With DD-PBE0, we obtain for CdHOBr (space group P6_3mc) a calculated band gap of 3.67 eV.
Calculations on Sr4AgAu3Bi4 (space group Cm) with DFT-HSE06 yield a calculated band gap of 0.00 eV.